Computed values

Q: What does DD-PBE0 on HSE06 geometries give for a defect pair of Ca substituting for Ga and F at an interstitial site in wurtzite GaN (charge -1, spin 1/2, about C1 symmetry, nucleus: Ga with 4 N at 1.93 to 1.95 Å, 4.5 Å from the atom with the most spin) (remark: the isotropic part lacks core polarization)?
A: The A_iso(⁶⁹Ga) is 14.7 MHz and the ⁶⁹Ga anisotropic hyperfine parameter b (A∥ = a + 2b) is 5.92 MHz.

Q: What does DD-PBE0 on HSE06 geometries give for Ag on Ga's site in β-Ga2O3 (C2/m) (charge 0, spin 1, on the Ga site with 6 O at a mean 2.00 Å, about Cs symmetry, nucleus: Ga with 6 O at 1.93 to 2.06 Å, 3.08 Å from the atom with the most spin, mean of 2 alike) (remark: the isotropic part lacks core polarization)?
A: The A_iso(⁶⁹Ga) is -20.1 MHz and the ⁶⁹Ga anisotropic hyperfine parameter b (A∥ = a + 2b) is 0.29 MHz.

Q: What does DD-PBE0 on HSE06 geometries give for a defect pair of O substituting for P and a Ga vacancy defect in cubic GaP (charge -1, spin 1/2, about C1 symmetry, nucleus: Ga with 4 P at 2.34 to 2.38 Å, 2.34 Å from the atom with the most spin) (remark: the isotropic part lacks core polarization)?
A: The A_iso(⁶⁹Ga) is -32.0 MHz and the ⁶⁹Ga anisotropic hyperfine parameter b (A∥ = a + 2b) is 1.40 MHz.